We ran PBEsol on GaB2N2P (I-4m2) (on the lattice of AlB2N2P) and found that its harmonic average of the effective mass of holes over crystal directions is 0.330 m₀.